Calculated properties

compound	space group	functional	remark	heat of formation [eV per atom]	measured
RhAuCuZn	Pmmm	r²SCAN	-	-0.21	-
Mg2Rh	I4/mcm	TPSS	-	-0.31	-
Sn2PtS3Te3	P3m1	r²SCAN+rVV10	-	-0.32	-
FeCo2PdN	P4/mmm	HSE06	-	-0.27	-
Al5Sn	Cmmm	LDA	-	0.10	-
TaVMoP3	Cm	MS-PBEl	doubtful: it includes the strain energy of another functional's geometry	-0.73	-
Sn3Si4C3	Cm	r²SCAN+D3(BJ)-ATM	-	0.35	-
Pb2Sn3HgS6	Cm	rVV10	doubtful: it includes the strain energy of another functional's geometry	-0.52	-
Ba2Zn4BiP3	C222	MACE-MPA-0 (machine-learned potential)	doubtful: it relaxed to a cell whose proportions differ from the given one's by over 8%	-0.39	-
RuRh2Zn	P4/mmm	PBEsol	-	-0.16	-
In3AuP4	I-42m	MS-PBEl	doubtful: it includes the strain energy of another functional's geometry	0.00	-
Ga2Al4P3Sb3	P3m1	rev-vdW-DF2	doubtful: it includes the strain energy of another functional's geometry	-0.25	-
Ti3Mo3Ge2Si	P-62m	r²SCAN-L	-	-0.48	-
indium(III) arsenate	I-4	SevenNet-0 (machine-learned potential)	-	-1.35	InAsO4 (phase not stated): formation enthalpy = -233.8 kcal/mol (298 K)
TaPt2Se4STe	Cm	LDA	doubtful: it includes the strain energy of another functional's geometry	-0.46	-
K3AgTe	P63/m	rev-vdW-DF2	doubtful: it includes the strain energy of another functional's geometry	-0.57	-
ordered HfPtZn0.5Hg0.5	C2/m	HSE06	-	-0.87	-
V2CGa	R-3m	HSE06	-	-0.56	-
Tl2GeCl5Br	I4mm	LAK	doubtful: it includes the strain energy of another functional's geometry	-1.19	-
Zr3N2	R-3c	PET-OMat-S (machine-learned potential)	-	-1.50	-
Cu3In	Pm-3m	LDA	-	0.06	-
Ga2AlPSb2	Imm2	OFR2	doubtful: it includes the strain energy of another functional's geometry	-0.26	-
ScCuIn	P63/mmc	PBEsol	-	-0.36	-
In5SnBiSb2Te	P1	BEEF-vdW	-	-0.09	-